Compound & Space group & Case & Method & Remark & Result & expt. \\
\hline
Ge$_2$Si & P-1, No. 2 & neutral Ge-site vacancy (V$_{\mathrm{Ge}}$) (site 2 of 4), 24-atom supercell, Ge-rich conditions & PBE+rVV10L & doubtful: it includes the strain energy of another functional's geometry & formation energy 2.32 eV & - \\
Ti-Al compound TiAl$_3$ & C2/m, No. 12 & - & PBE & - & density of states within about 0.4 eV of the Fermi level 0.357 states/eV per atom & - \\
zinc-blende CdSe & F-43m, No. 216 & (110) surface, d$_{slab}$ = 17.2 Å & HSE06@PBE & - & calculated smallest direct gap 1.772 eV & bulk CdSe (zincblende, F-43m): band gap 1.7 eV (300 K) \\
CoNiSi$_2$ (cobalt nickel silicide) & Pmn2$_1$, No. 31 & (100) surface, d$_{slab}$ = 7.9 Å & vdW-DF-C09 & - & work function 4.53 eV & - \\
NiIrSi$_2$ (nickel iridium silicide) & Pmn2$_1$, No. 31 & (100) surface, d$_{slab}$ = 3.4 Å & r2SCAN & - & density of states within about 0.2 eV of the Fermi level 0.665 states/eV per atom & - \\
ordered Sn$_{0.5}$Ge$_{0.5}$O$_2$ & P-42$_1$m, No. 113 & (100) surface, d$_{slab}$ = 4.6 Å & HSE06@PBE & - & calculated smallest direct gap 4.371 eV & - \\
Ti3Al & P63/mmc & Fe substituting for Al, 1 in 6 & LDA & doubtful: it includes the strain energy of another functional's geometry & substitution energy 1.69 eV & - \\
ordered Mg$_{0.5}$Cd$_{0.5}$Cl$_2$ & C2/m, No. 12 & - & PBEsol+D3(BJ) & doubtful: it includes the strain energy of another functional's geometry & formation energy -1.60 eV per atom & - \\
Ba$_2$PtAuAs$_2$ (barium platinum gold arsenide) & P-6m2, No. 187 & - & PBE & - & lattice constant a 4.460 Å; lattice constant c 9.516 Å; density 8.273 g/cm³; mean distance to the nearest neighbour 2.864 Å; shortest distance between two atoms 2.575 Å & - \\
CoAgAs$_2$ (cobalt silver arsenide) & P-3m1, No. 164 & - & SevenNet-l3i5 (machine-learned potential) & - & volume 17.3 Å³ per atom & - \\
NbW$_2$Si$_6$ (niobium tungsten silicide) & C2/m, No. 12 & (100) surface, d$_{slab}$ = 4.0 Å & PBE & - & surface energy 2.00 J/m² & - \\
CuPt-ordered Ga$_{0.5}$Al$_{0.5}$As & - & (11-20) surface, d$_{slab}$ = 6.1 Å & PBE+D3(BJ) & doubtful: it includes the strain energy of another functional's geometry & surface energy 0.97 J/m² & - \\
KNa$_2$SbS$_4$ & I-42m, No. 121 & - & r2SCAN & - & hole mass (harmonic mean over directions) 1.131 m_e; highest zone-centre vibration of the computed cell 374.4 cm⁻¹ & - \\
TaPO & P21/c & - & SevenNet-0 (machine-learned potential) & - & lowest optical phonon at the zone centre (negative if imaginary) -73.71 cm⁻¹ & - \\
orthorhombic NaH$_2$N & - & neutral H-site vacancy (V$_{\mathrm{H}}$), 32-atom simulation cell, with respect to the elemental phases & r2SCAN & - & formation energy 2.26 eV & - \\
GaInO$_3$ (gallium indium oxide) & R-3, No. 148 & (10-11) surface, d$_{slab}$ = 8.6 Å & PBEsol & - & electron affinity 5.24 eV & - \\
IrPtSi$_2$ (iridium platinum silicide) & Pmn2$_1$, No. 31 & (100) surface, d$_{slab}$ = 7.1 Å & PBEsol & - & density of states within about 0.4 eV of the Fermi level 0.458 states/eV per atom & - \\
Zn$_3$CdSe$_2$STe & Pmm2, No. 25 & - & PBE & doubtful & hole mass (harmonic mean over directions) 0.210 m_e & - \\
CdSiMoO$_6$ & P312, No. 149 & neutral Si self-interstitial (Si$_{\mathrm{i}}$), 27 atoms/cell & PBEsol & - & largest shift of a host atom 0.234 Å & - \\
La-Sn compound La$_5$Sn$_3$ & P6$_3$/mcm, No. 193 & neutral Sn-site vacancy (V$_{\mathrm{Sn}}$), 32 atoms/cell & PBEsol & - & density of states within about 0.4 eV of the Fermi level 1.187 states/eV per atom & - \\
ReCrO$_6$ (rhenium chromium oxide) & - & two-dimensional crystal & PBE & - & magnetic moment 0.03 μB per atom & - \\
TiMoS$_4$ (titanium molybdenum sulfide) & Cm, No. 8 & two-dimensional crystal, 1 monolayer & r²SCAN+rVV10 & - & density of states within about 0.2 eV of the Fermi level 0.496 states/eV per atom & - \\
Au-Cd compound AuCd & - & film, in (11-20) orientation,, approximately 8 Å thick, with Tl on the outermost Cd sites & PBE & doubtful & density of states within about 0.2 eV of the Fermi level 0.441 states/eV per atom & - \\
GaAlNP & P3m1, No. 156 & neutral P-site vacancy (V$_{\mathrm{P}}$), 36-atom simulation cell, with respect to the elemental phases & PBEsol & - & formation energy 1.53 eV & - \\